Computed values

Calculations on GaP3N6 (C2/c) with r2SCAN+rVV10 yield a volume per atom of 10.6 Å³ per atom.